DFT results

Q: What does HSE06 at r2SCAN's lattice give for N on O's site next to a vacancy of O in hexagonal La2O3 [P-3m1] (charge -1, at a 4-fold site of O and a 6-fold site of O, Cs symmetry)?
A: The average N–La bond length over 4 bonds to the defect N is 2.340 Å.